Calculations on CdRh₂In [Fm3̄m] with HSE06 yield an average volume per atom of 16 A^3/atom.